Simulation summary

tetragonal IrAl8 (space group No. 139) / LAK / mean density of states in a window of roughly ±0.2 eV centred on EF: 0.408 states/eV per atom
Cs2Sb2TeSe3 (space group P1) / SCAN (remark: doubtful) / harmonic average of the effective mass of holes over crystal directions: 2.859 m0
C3HClTe3 (space group P21/c) / r²SCAN+D3(BJ) / lattice parameter a: 4.383 Å / cell length b: 11.28 Å / unit-cell parameter c: 14.94 Å / calculated density: 4.112 g/cm3 / mean nearest-neighbour distance: 1.680 Å / β (conventional cell): 95.35 degrees
tetragonal La2RhIn4Si2 (space group No. 139) / r2SCAN / K0: 75 GPa
tetragonal Nb2Si3C5 (space group No. 119) / rMS-RPBEl / mean density of states in a window of roughly ±0.2 eV centred on EF: 0.249 states/eV per atom
tetragonal In4SbSe3 (space group No. 139), +0.5% biaxial strain in the (001) plane / r2SCAN / mean density of states in a window of roughly ±0.2 eV centred on EF: 0.358 states/eV per atom / E_strain: 0.340 meV per atom / mean in-plane stress σ∥ (positive = tensile): 0.498 GPa
orthorhombic In4AlP4Sb (space group No. 44), at 4 GPa / r2SCAN / average electron effective mass: 0.13 m0
orthorhombic Ta3Ti3WIr5 (space group No. 35), at 5 GPa / r²SCAN+rVV10+SOC / mean density of states in a window of roughly ±0.4 eV centred on EF: 0.597 states/eV per atom
tetragonal FeGa5 (space group No. 140) / PET-OMat-S (machine-learned potential) (remark: without LO-TO splitting) / highest Γ-point phonon frequency: 330 cm^-1
EuNi4Sb2 (space group I4/mcm) / r2SCAN / formation enthalpy: -0.4 eV/atom
tetragonal AgZnTe2 (space group No. 122) / PET-OMat-S (machine-learned potential) / cell volume per atom: 31 Å3/atom
orthorhombic ordered Zr0.5Ti0.5O2 (space group No. 47) / r2SCAN / cell volume per atom: 12 Å3/atom
α-NbO2 (space group No. 88), at 1.5 GPa / r2SCAN / lowest optical-branch frequency at the BZ center (negative for an imaginary mode): 70.87 cm^-1
tetragonal Sn4Se5 (space group No. 87), +3% shear strain between [100] and [001] / MACE-MPA-0 (machine-learned potential) / E_strain: 0.854 meV per atom / τ: 0.329 GPa
hexagonal ordered Si0.5Ge0.5 (space group No. 186) / HSE06 / elastic stiffness coefficient c33: 192.7 GPa / elastic stiffness coefficient c44: 55.02 GPa / ν_VRH: 0.202 / Vickers hardness HV from an empirical formula: 9.576 GPa / polycrystalline longitudinal elastic wave velocity vl: 6.590 km/s / polycrystalline shear wave velocity: 4.025 km/s
orthorhombic Y6Au4AlGa (space group No. 69) / HSE06 / mean density of states in a window of roughly ±0.4 eV centred on EF: 0.423 states/eV per atom
cubic Hf3GaC (space group No. 221) / LDA / lowest optical-branch frequency at the BZ center (negative for an imaginary mode): 113.3 cm^-1
trigonal CuZrN2 (space group No. 156) / PBEsol / K0: 199 GPa
rhombohedral Y3N2 (space group No. 166) / PBEsol / calculated bandgap energy: 0.0 eV
C4Si (space group R3m), +2.4% uniaxial strain along [0001] / PBEsol / harmonic average of the effective mass of holes over crystal directions: 0.556 m0 / E_strain: 10.61 meV per atom / uniaxial tensile stress (negative in compression): 18.60 GPa
CdMnSe2 (space group Cm) / vdW-DF-cx+U / net spin moment: 0.0 μB/atom
tetragonal V6Ga2C (space group No. 123) / BEEF-vdW / formation enthalpy: -0.3 eV/atom
rhombohedral Pd3PtTe6 (space group No. 160) / MACE-MPA-0 (machine-learned potential) / cell volume per atom: 25 Å3/atom
monoclinic MnPt2Ni8 (space group No. 12) / PBEsol / net spin moment: 0.8 μB/atom
orthorhombic Cu2InAlSe4 (space group No. 39) / HSE06 / calculated minimum direct band gap: 0.717 eV
TlSe-type In0.5Ga0.5Se, +1.6% uniaxial strain along [110] / HISS / calculated minimum direct band gap: 0.461 eV / E_strain: 0.699 meV per atom / uniaxial tensile stress (negative in compression): 0.539 GPa
Mg3Zn2Se2Te3 (space group Imm2) / PET-OMat-S (machine-learned potential) (remark: without LO-TO splitting) / highest Γ-point phonon frequency: 304 cm^-1
rhombohedral KRhS2 (space group No. 160) / PET-OMAD-S (machine-learned potential) / formation enthalpy: -0.8 eV/atom
orthorhombic GdAuOS (space group No. 67) / HSE06 / maximum spin magnetic moment on a single atom: 6.849 μ_B
tetragonal CuBGeS4 (space group No. 82) / PET-MAD-S 1.6 (machine-learned potential) / lowest optical-branch frequency at the BZ center (negative for an imaginary mode): 108.6 cm^-1
trigonal VWCN (space group No. 156) / LAK / mean density of states in a window of roughly ±0.2 eV centred on EF: 0.537 states/eV per atom
orthorhombic LiCuZnHfS4 (space group No. 16) / AM05 / calculated bandgap energy: 1.4 eV